Relaxed structures from a DFT study of SiF4 adsorbed on Ru/Si-terminated CsCl-type RuSi(110) precovered with 3.1 Cl per nm²

They can include metastable forms and reference structures, such as a clean host or a free molecule. Learned potentials proposed many of the starting structures, and made any amorphous part.

A slab (Cl3F4Ru32Si33), relaxed in rev-vdW-DF2 with the first 32 atoms held:
72
Lattice="10.1525 0 0 -3.3842 9.5719 0 0 0 25" pbc="T T F"
Ru 0.846 1.196 6
Si 3.384 1.196 6
Ru 5.922 1.196 6
Si 8.46 1.196 6
Si 0 3.59 6
Ru 2.538 3.59 6
Si 5.076 3.59 6
Ru 7.614 3.59 6
Ru -0.846 5.982 6
Si 1.692 5.982 6
Ru 4.23 5.982 6
Si 6.768 5.982 6
Si -1.692 8.375 6
Ru 0.846 8.375 6
Si 3.384 8.375 6
Ru 5.922 8.375 6
Si 0 0 8.072
Ru 2.538 0 8.072
Si 5.076 0 8.072
Ru 7.614 0 8.072
Ru -0.846 2.393 8.072
Si 1.692 2.393 8.072
Ru 4.23 2.393 8.072
Si 6.768 2.393 8.072
Si -1.692 4.786 8.072
Ru 0.846 4.786 8.072
Si 3.384 4.786 8.072
Ru 5.922 4.786 8.072
Ru -2.538 7.179 8.072
Si 0 7.179 8.072
Ru 2.538 7.179 8.072
Si 5.076 7.179 8.072
Ru 0.835 1.201 10.094
Ru 5.924 1.197 10.107
Ru 2.538 3.592 10.115
Ru 7.615 3.587 10.107
Ru -0.827 5.971 10.102
Ru 4.228 5.982 10.116
Ru 0.863 8.361 10.102
Ru 5.914 8.384 10.094
Si 3.391 1.185 10.197
Si 8.468 1.191 10.222
Si -0.003 3.591 10.163
Si 5.08 3.587 10.164
Si 1.67 5.998 10.218
Si 6.781 5.979 10.196
Si -1.687 8.372 10.153
Si 3.382 8.377 10.162
Ru -2.513 7.232 12.123
Ru -0.887 9.531 12.123
Si 4.99 0.042 12.212
Si 1.758 2.298 12.19
Si 6.835 2.346 12.222
Ru 4.29 2.429 12.159
Ru -0.824 2.453 12.157
Ru 0.785 4.739 12.168
Ru 5.908 4.717 12.159
Si 3.275 4.862 12.176
Si 8.392 4.854 12.212
Si 5.188 7.149 12.19
Ru 2.561 7.253 12.168
Ru 4.181 9.532 12.157
Si 10.127 0.018 12.276
Si 0.023 7.163 12.357
Cl 4.33 4.121 14.186
Cl 0.633 3.207 14.252
Cl 3.961 7.901 14.25
F 10.124 0.017 15.643
F -2.43 7.205 15.635
F -0.857 9.251 15.675
Si -2.24 8.676 16.165
F -2.261 8.662 17.738

A slab (Cl3F4Ru32Si33), relaxed in rev-vdW-DF2 with the first 32 atoms held:
72
Lattice="10.1525 0 0 -3.3842 9.5719 0 0 0 25" pbc="T T F"
Ru 0.846 1.196 6
Si 3.384 1.196 6
Ru 5.922 1.196 6
Si 8.46 1.196 6
Si 0 3.59 6
Ru 2.538 3.59 6
Si 5.076 3.59 6
Ru 7.614 3.59 6
Ru -0.846 5.982 6
Si 1.692 5.982 6
Ru 4.23 5.982 6
Si 6.768 5.982 6
Si -1.692 8.375 6
Ru 0.846 8.375 6
Si 3.384 8.375 6
Ru 5.922 8.375 6
Si 0 0 8.072
Ru 2.538 0 8.072
Si 5.076 0 8.072
Ru 7.614 0 8.072
Ru -0.846 2.393 8.072
Si 1.692 2.393 8.072
Ru 4.23 2.393 8.072
Si 6.768 2.393 8.072
Si -1.692 4.786 8.072
Ru 0.846 4.786 8.072
Si 3.384 4.786 8.072
Ru 5.922 4.786 8.072
Ru -2.538 7.179 8.072
Si 0 7.179 8.072
Ru 2.538 7.179 8.072
Si 5.076 7.179 8.072
Ru 0.856 1.191 10.103
Ru 5.913 1.197 10.113
Ru 2.547 3.582 10.103
Ru 7.599 3.602 10.093
Ru -0.864 5.993 10.093
Ru 4.225 5.984 10.104
Ru 0.842 8.385 10.112
Ru 5.918 8.38 10.103
Si 3.367 1.209 10.225
Si 8.456 1.205 10.197
Si -0.005 3.592 10.154
Si 5.077 3.59 10.161
Si 1.683 5.984 10.196
Si 6.779 5.975 10.22
Si -1.692 8.375 10.16
Si 3.385 8.375 10.162
Ru -0.821 2.44 12.124
Ru 0.808 4.746 12.121
Si 10.068 0.084 12.244
Ru 4.296 2.437 12.165
Si 6.849 2.352 12.178
Ru 5.913 4.72 12.154
Si 3.275 4.838 12.248
Si 0.065 7.116 12.175
Si 5.149 7.127 12.165
Ru -2.481 7.212 12.154
Ru 2.612 7.205 12.158
Ru -0.865 9.495 12.166
Ru 4.231 9.491 12.159
Si 4.974 0.071 12.261
Si 1.712 2.378 12.273
Si 8.438 4.803 12.343
Cl 4.46 4.008 14.248
Cl 2.766 8.824 14.22
Cl -2.276 8.809 14.252
F 0.315 6.826 15.552
F 1.073 4.371 15.736
F -1.44 4.955 15.753
Si -0.003 5.423 16.197
F 0.037 5.555 17.764

A slab (Cl3F4Ru32Si33), relaxed in rev-vdW-DF2 with the first 32 atoms held:
72
Lattice="10.1525 0 0 -3.3842 9.5719 0 0 0 25" pbc="T T F"
Ru 0.846 1.196 6
Si 3.384 1.196 6
Ru 5.922 1.196 6
Si 8.46 1.196 6
Si 0 3.59 6
Ru 2.538 3.59 6
Si 5.076 3.59 6
Ru 7.614 3.59 6
Ru -0.846 5.982 6
Si 1.692 5.982 6
Ru 4.23 5.982 6
Si 6.768 5.982 6
Si -1.692 8.375 6
Ru 0.846 8.375 6
Si 3.384 8.375 6
Ru 5.922 8.375 6
Si 0 0 8.072
Ru 2.538 0 8.072
Si 5.076 0 8.072
Ru 7.614 0 8.072
Ru -0.846 2.393 8.072
Si 1.692 2.393 8.072
Ru 4.23 2.393 8.072
Si 6.768 2.393 8.072
Si -1.692 4.786 8.072
Ru 0.846 4.786 8.072
Si 3.384 4.786 8.072
Ru 5.922 4.786 8.072
Ru -2.538 7.179 8.072
Si 0 7.179 8.072
Ru 2.538 7.179 8.072
Si 5.076 7.179 8.072
Ru 0.858 1.191 10.102
Ru 5.908 1.212 10.093
Ru 2.534 3.594 10.108
Ru 7.605 3.597 10.095
Ru -0.843 5.986 10.123
Ru 4.232 5.981 10.103
Ru 0.836 8.378 10.107
Ru 5.941 8.369 10.1
Si 3.384 1.199 10.161
Si 8.458 1.193 10.151
Si 0 3.582 10.194
Si 5.086 3.583 10.222
Si 1.693 5.978 10.164
Si 6.767 5.984 10.163
Si -1.712 8.39 10.221
Si 3.385 8.376 10.196
Ru 7.632 0.04 12.118
Ru 9.261 2.339 12.123
Ru 2.61 0.042 12.168
Ru 4.223 2.326 12.156
Si 1.578 2.445 12.246
Si -1.619 4.683 12.194
Si 3.454 4.735 12.195
Ru 0.919 4.817 12.167
Ru 5.937 4.852 12.158
Ru 2.532 7.109 12.15
Ru 7.547 7.14 12.165
Si 5.013 7.243 12.205
Si -0.092 7.267 12.217
Si 1.768 9.533 12.174
Si 6.741 2.403 12.312
Si -3.371 9.544 12.315
Cl 7.417 5.57 14.24
Cl 0.975 6.421 14.206
Cl 2.793 1.566 14.259
F -0.233 3.257 15.584
F 9.646 0.701 15.791
F 7.565 2.225 15.786
Si 9.071 2.1 16.233
F 9.153 2.218 17.8

A slab (Cl3F4Ru32Si33), relaxed in rev-vdW-DF2 with the first 32 atoms held:
72
Lattice="10.1525 0 0 -3.3842 9.5719 0 0 0 25" pbc="T T F"
Ru 0.846 1.196 6
Si 3.384 1.196 6
Ru 5.922 1.196 6
Si 8.46 1.196 6
Si 0 3.59 6
Ru 2.538 3.59 6
Si 5.076 3.59 6
Ru 7.614 3.59 6
Ru -0.846 5.982 6
Si 1.692 5.982 6
Ru 4.23 5.982 6
Si 6.768 5.982 6
Si -1.692 8.375 6
Ru 0.846 8.375 6
Si 3.384 8.375 6
Ru 5.922 8.375 6
Si 0 0 8.072
Ru 2.538 0 8.072
Si 5.076 0 8.072
Ru 7.614 0 8.072
Ru -0.846 2.393 8.072
Si 1.692 2.393 8.072
Ru 4.23 2.393 8.072
Si 6.768 2.393 8.072
Si -1.692 4.786 8.072
Ru 0.846 4.786 8.072
Si 3.384 4.786 8.072
Ru 5.922 4.786 8.072
Ru -2.538 7.179 8.072
Si 0 7.179 8.072
Ru 2.538 7.179 8.072
Si 5.076 7.179 8.072
Ru 0.856 1.196 10.113
Ru 5.913 1.202 10.102
Ru 2.542 3.58 10.113
Ru 7.618 3.585 10.104
Ru -0.841 5.98 10.104
Ru 4.248 5.972 10.094
Ru 0.838 8.383 10.102
Ru 5.938 8.363 10.094
Si 3.4 1.185 10.223
Si 8.465 1.189 10.196
Si -0.001 3.59 10.163
Si 5.077 3.59 10.161
Si 1.701 5.981 10.196
Si 6.758 5.99 10.221
Si -1.693 8.375 10.161
Si 3.389 8.372 10.155
Ru 2.574 7.219 12.123
Ru 4.204 9.525 12.123
Si 10.072 0.041 12.177
Si 6.852 2.31 12.246
Ru -0.847 2.473 12.159
Ru 4.25 2.469 12.165
Ru 0.771 4.76 12.159
Si 3.319 4.848 12.178
Ru 5.866 4.753 12.155
Si 8.387 4.838 12.166
Si 0.106 7.128 12.247
Ru -2.527 7.244 12.155
Ru -0.911 9.528 12.165
Si 5.053 0.015 12.265
Si 1.794 2.321 12.261
Si 5.099 7.163 12.342
Cl 0.625 3.145 14.222
Cl 5.661 3.147 14.253
Cl -1.085 7.97 14.252
F 4.313 9.456 15.611
F 2.964 7.257 15.672
F 1.735 9.524 15.654
Si 3.013 8.754 16.16
F 3.04 8.782 17.733

A slab (Cl3F4Ru32Si33), relaxed in rev-vdW-DF2 with the first 32 atoms held:
72
Lattice="10.1525 0 0 -3.3842 9.5719 0 0 0 25" pbc="T T F"
Ru 0.846 1.196 6
Si 3.384 1.196 6
Ru 5.922 1.196 6
Si 8.46 1.196 6
Si 0 3.59 6
Ru 2.538 3.59 6
Si 5.076 3.59 6
Ru 7.614 3.59 6
Ru -0.846 5.982 6
Si 1.692 5.982 6
Ru 4.23 5.982 6
Si 6.768 5.982 6
Si -1.692 8.375 6
Ru 0.846 8.375 6
Si 3.384 8.375 6
Ru 5.922 8.375 6
Si 0 0 8.072
Ru 2.538 0 8.072
Si 5.076 0 8.072
Ru 7.614 0 8.072
Ru -0.846 2.393 8.072
Si 1.692 2.393 8.072
Ru 4.23 2.393 8.072
Si 6.768 2.393 8.072
Si -1.692 4.786 8.072
Ru 0.846 4.786 8.072
Si 3.384 4.786 8.072
Ru 5.922 4.786 8.072
Ru -2.538 7.179 8.072
Si 0 7.179 8.072
Ru 2.538 7.179 8.072
Si 5.076 7.179 8.072
Ru 0.856 1.196 10.113
Ru 5.913 1.202 10.102
Ru 2.542 3.58 10.113
Ru 7.618 3.585 10.104
Ru -0.841 5.98 10.104
Ru 4.247 5.972 10.094
Ru 0.838 8.383 10.102
Ru 5.938 8.363 10.094
Si 3.4 1.185 10.223
Si 8.465 1.189 10.196
Si -0.001 3.59 10.163
Si 5.077 3.59 10.161
Si 1.701 5.98 10.196
Si 6.758 5.989 10.221
Si -1.693 8.375 10.161
Si 3.389 8.372 10.156
Ru 2.574 7.218 12.123
Ru 4.204 9.525 12.123
Si 10.072 0.041 12.177
Si 6.852 2.31 12.246
Ru -0.847 2.472 12.159
Ru 4.249 2.469 12.165
Ru 0.771 4.76 12.159
Si 3.319 4.848 12.178
Ru 5.866 4.753 12.155
Si 8.387 4.838 12.166
Si 0.106 7.128 12.246
Ru -2.527 7.244 12.155
Ru -0.911 9.528 12.165
Si 5.053 0.015 12.264
Si 1.794 2.321 12.261
Si 5.099 7.163 12.342
Cl 0.625 3.145 14.222
Cl 5.66 3.147 14.253
Cl -1.084 7.969 14.252
F 4.295 9.402 15.62
F 2.893 7.236 15.659
F 1.72 9.532 15.654
Si 2.976 8.727 16.159
F 2.998 8.742 17.733

A slab (Cl3F4Ru32Si33), relaxed in rev-vdW-DF2 with the first 32 atoms held:
72
Lattice="10.1525 0 0 -3.3842 9.5719 0 0 0 25" pbc="T T F"
Ru 0.846 1.196 6
Si 3.384 1.196 6
Ru 5.922 1.196 6
Si 8.46 1.196 6
Si 0 3.59 6
Ru 2.538 3.59 6
Si 5.076 3.59 6
Ru 7.614 3.59 6
Ru -0.846 5.982 6
Si 1.692 5.982 6
Ru 4.23 5.982 6
Si 6.768 5.982 6
Si -1.692 8.375 6
Ru 0.846 8.375 6
Si 3.384 8.375 6
Ru 5.922 8.375 6
Si 0 0 8.072
Ru 2.538 0 8.072
Si 5.076 0 8.072
Ru 7.614 0 8.072
Ru -0.846 2.393 8.072
Si 1.692 2.393 8.072
Ru 4.23 2.393 8.072
Si 6.768 2.393 8.072
Si -1.692 4.786 8.072
Ru 0.846 4.786 8.072
Si 3.384 4.786 8.072
Ru 5.922 4.786 8.072
Ru -2.538 7.179 8.072
Si 0 7.179 8.072
Ru 2.538 7.179 8.072
Si 5.076 7.179 8.072
Ru 0.856 1.196 10.113
Ru 5.913 1.202 10.102
Ru 2.542 3.58 10.113
Ru 7.618 3.585 10.104
Ru -0.841 5.98 10.104
Ru 4.247 5.972 10.094
Ru 0.838 8.383 10.102
Ru 5.938 8.363 10.094
Si 3.4 1.185 10.223
Si 8.465 1.189 10.197
Si -0.001 3.59 10.163
Si 5.077 3.59 10.161
Si 1.701 5.981 10.196
Si 6.758 5.99 10.221
Si -1.692 8.375 10.161
Si 3.389 8.372 10.155
Ru 2.574 7.22 12.122
Ru 4.205 9.525 12.123
Si 10.072 0.041 12.178
Si 6.852 2.31 12.247
Ru -0.846 2.473 12.159
Ru 4.25 2.469 12.165
Ru 0.771 4.76 12.159
Si 3.318 4.848 12.176
Ru 5.865 4.754 12.155
Si 8.387 4.838 12.166
Si 0.106 7.128 12.245
Ru -2.526 7.243 12.155
Ru -0.911 9.528 12.165
Si 5.054 0.017 12.264
Si 1.794 2.321 12.261
Si 5.099 7.163 12.342
Cl 0.628 3.149 14.222
Cl 5.662 3.152 14.251
Cl -1.08 7.972 14.253
F 2.61 7.108 15.591
F 1.772 9.547 15.649
F 4.302 9.052 15.698
Si 2.881 8.552 16.16
F 2.839 8.5 17.732
